Calculated properties

formula & symmetry & case & theory & remark & isotropic part of the ¹¹⁵In hyperfine interaction [MHz] & axial hyperfine parameter b for indium-115 (with A∥ = a + 2b) [MHz] \\
\hline
c-diindium trioxide & - & H$_{i}$-F$_{i}$ complex, charge +1, spin 1/2, about C1 symmetry, nucleus: In with 5 O at 2.10 to 2.21 Å and 1 F at 2.14 Å, 4.38 Å from the atom with the most spin & r2SCAN on HSE06 geometries & the defect's images may have set the spin's place; the isotropic part lacks core polarization & -148 & 4.33 \\
indium gallium zinc oxide & P2/m & v$_{Zn}$-Hf$_{In}$ complex, Ga and Zn ordered in rows, charge 0, spin 1/2, on the In site with 6 O at a mean 2.19 Å, about C1 symmetry, nucleus: In with 6 O at 2.11 to 2.24 Å, 4.75 Å from the atom with the most spin & PBEsol on HSE06 geometries & this charge is never the stable one; the isotropic part lacks core polarization & -27.6 & 1.08 \\